When Li2H6SeSO10 (P1) (+1.6% biaxial strain in the (010) plane) is calculated with PBEsol, the unit-cell edge length a is 5.448 Å, the cell parameter along the b axis is 5.446 Å, the c is 7.736 Å, the calculated density is 2.391 g/cm^3, the average nearest-neighbor distance ⟨d_NN⟩ is 1.327 Å and the shortest center-to-vertex distance in the Se coordination polyhedron is 1.634 Å.
We ran PBEsol on HfZrTiN3 (P3m1) (ε_biax = +1.2% in the (0001) plane) and found that its average DOS within approximately ±0.2 eV of the Fermi level is 0.345 states/eV per atom, its E_strained − E_unstrained is 4.418 meV/atom and its mean in-plane stress σ_∥ (positive = tensile) is 5.534 GPa.
We ran PBEsol on CdLiBi (P4/nmm) (in the unit cell of MgLiBi) and found that its minimum optical phonon frequency ω_min at the Γ point (imaginary modes negative) is 33.45 cm-1.
When ordered Ge1.5Si1.5N4 (Cc) (under 5 GPa pressure) is calculated with MACE-MPA-0 (machine-learned potential), the V/N is 11.4 Å^3/atom.
When AlB5As6 (Amm2) (under 2 GPa pressure) is calculated with r²SCAN+rVV10 (remark: doubtful), the average DOS within approximately ±0.4 eV of the Fermi level is 0.077 states/eV per atom.
We ran PBEsol on RuPtO4 (Cmmm) (+0.5% uniaxial strain parallel to [010]) and found that its V/N is 10.6 Å^3/atom.
We ran PBE on PtNi3Sn2Si2 (Pm) and found that its V/N is 15.5 Å^3/atom.
We ran HSE06 on PbCdS2 (R-3m) and found that its computed bandgap energy is 1.43 eV.